## orthorhombic Al5Au7Y (space group Imm2)
r²SCAN results
spectral width of the hyperbolic regime: 0.00 eV
mean interband ε″ (800–2500 nm): 62

## tetragonal YLaAs (space group I4/mmm)
r²SCAN+rVV10 results
spectral width of the hyperbolic regime: 0.00 eV
mean interband ε″ (800–2500 nm): 25

## orthorhombic Zn2Pt (space group Immm)
r²SCAN results
spectral width of the hyperbolic regime: 0.00 eV
mean interband ε″ (800–2500 nm): 12

## hexagonal Pd6Ca2Sb3 (space group P-62m)
r²SCAN results
spectral width of the hyperbolic regime: 0.00 eV
mean interband ε″ (800–2500 nm): 34

## orthorhombic ZnIrSr2 (space group Amm2)
r²SCAN results
spectral width of the hyperbolic regime: 0.00 eV
mean interband ε″ (800–2500 nm): 20

## tetragonal Ga6ZnHf (space group P4/mmm)
r²SCAN results
spectral width of the hyperbolic regime: 0.00 eV
mean interband ε″ (800–2500 nm): 88

## tetragonal GaZr2Sc (space group P4/mmm)
r²SCAN results
spectral width of the hyperbolic regime: 0.00 eV
mean interband ε″ (800–2500 nm): 45

## tetragonal Al4NiFe3 (space group P4/mmm)
r²SCAN results
spectral width of the hyperbolic regime: 0.00 eV
mean interband ε″ (800–2500 nm): 46

## orthorhombic In11Ca3 (space group Immm)
r²SCAN results
spectral width of the hyperbolic regime: 0.00 eV
mean interband ε″ (800–2500 nm): 51

## Mg2Pd3Sn (space group Cmmm)
r²SCAN results
spectral width of the hyperbolic regime: 0.00 eV
mean interband ε″ (800–2500 nm): 25

## tetragonal Rh2MgSc2 (space group P4/mbm)
r²SCAN results
spectral width of the hyperbolic regime: 0.00 eV
mean interband ε″ (800–2500 nm): 45

## monoclinic AlMg11Y (space group C2/m)
r²SCAN results
spectral width of the hyperbolic regime: 0.00 eV
mean interband ε″ (800–2500 nm): 65

## hexagonal In6Ag4Ba (space group P-6m2)
r²SCAN results
spectral width of the hyperbolic regime: 0.00 eV
mean interband ε″ (800–2500 nm): 68

## tetragonal PdTi2Zr (space group P4/mmm)
r²SCAN results
spectral width of the hyperbolic regime: 0.00 eV
mean interband ε″ (800–2500 nm): 54

## LaRh2Si2 (space group P4/nmm)
r²SCAN results
spectral width of the hyperbolic regime: 0.00 eV
mean interband ε″ (800–2500 nm): 39

## orthorhombic Ga3CaBa (space group Cmcm)
r²SCAN results
spectral width of the hyperbolic regime: 0.00 eV
mean interband ε″ (800–2500 nm): 20

## monoclinic La2GeSi2 (space group C2/m)
r²SCAN results
spectral width of the hyperbolic regime: 0.00 eV
mean interband ε″ (800–2500 nm): 43

## monoclinic Ga3Pd2La2 (space group C2/m)
r²SCAN results
spectral width of the hyperbolic regime: 0.00 eV
mean interband ε″ (800–2500 nm): 46

## monoclinic In2Pt3Mg (space group P2/m)
r²SCAN results
spectral width of the hyperbolic regime: 0.00 eV
mean interband ε″ (800–2500 nm): 33

## tetragonal InNi4Sr2Sb3 (space group P-4m2)
r²SCAN results
spectral width of the hyperbolic regime: 0.00 eV
mean interband ε″ (800–2500 nm): 23

## NiPtGa4 (space group P4/mmm)
r²SCAN results
spectral width of the hyperbolic regime: 0.00 eV
mean interband ε″ (800–2500 nm): 33

## triclinic GaAuSb (space group P-1)
r²SCAN results
spectral width of the hyperbolic regime: 0.00 eV
mean interband ε″ (800–2500 nm): 57

## monoclinic Sn4PtRh3 (space group Pm)
r²SCAN results
spectral width of the hyperbolic regime: 0.00 eV
mean interband ε″ (800–2500 nm): 24

## orthorhombic MoW2Ta3 (space group Cmmm)
r²SCAN results
spectral width of the hyperbolic regime: 0.00 eV
mean interband ε″ (800–2500 nm): 25

## tetragonal AuPtCa4 (space group P4/mmm)
r²SCAN results
spectral width of the hyperbolic regime: 0.00 eV
mean interband ε″ (800–2500 nm): 25

## tetragonal NiRu2Si (space group P4/mmm)
r²SCAN results
spectral width of the hyperbolic regime: 0.00 eV
mean interband ε″ (800–2500 nm): 45

## monoclinic BiPd3Te (space group P2/m)
r²SCAN results
spectral width of the hyperbolic regime: 0.00 eV
mean interband ε″ (800–2500 nm): 35

## orthorhombic Cu6Pd6Y (space group Immm)
r²SCAN results
spectral width of the hyperbolic regime: 0.00 eV
mean interband ε″ (800–2500 nm): 31

## rhombohedral SnInRhBa (space group R3m)
r²SCAN results
spectral width of the hyperbolic regime: 0.00 eV
mean interband ε″ (800–2500 nm): 21

## tetragonal SnNiSr (space group P4/nmm)
r²SCAN results
spectral width of the hyperbolic regime: 0.00 eV
mean interband ε″ (800–2500 nm): 14

## Ca2ZnSn (space group Amm2)
r²SCAN results
spectral width of the hyperbolic regime: 0.00 eV
mean interband ε″ (800–2500 nm): 18

## Ca2Ni3ZnP4 (space group P-4m2)
r²SCAN results
spectral width of the hyperbolic regime: 0.00 eV
mean interband ε″ (800–2500 nm): 28